First-principles data

Crystal; Symmetry; Theory; Result
Ag₅Al₄Ba₂Ge; Amm2; r2SCAN; "mean atoms-in-molecules (AIM) charge on Ba 1.26 e; mean atoms-in-molecules (AIM) charge on Ag -1.12 e; mean atoms-in-molecules (AIM) charge on Al 1.06 e; mean atoms-in-molecules (AIM) charge on Ge -1.18 e"
CCr₂Rh; R3m; r2SCAN; "mean atoms-in-molecules (AIM) charge on Cr 1.07 e; mean atoms-in-molecules (AIM) charge on Rh -0.64 e; mean atoms-in-molecules (AIM) charge on C -1.50 e"